Computed values

- low-density non-crystalline SiO₂, one HF molecule, passing through a ring of 13 Si and 13 O at one periodic cell's bottleneck, centred 2.92 Å from the nearest atom of the undisturbed structure, closest contact 2.60 Å between H of the gas and O of the glass: PBE0-D3(BJ) on r²SCAN+rVV10 geometries (remark: not checked against measurements; the glass is a bond-switching model; a lower path may be missing) barrier to permeation (highest point of the easiest path through the glass, relative to the free gas) -0.17 eV, barrier to diffusion (highest point of the easiest path through the glass, relative to the lowest site) 0.24 eV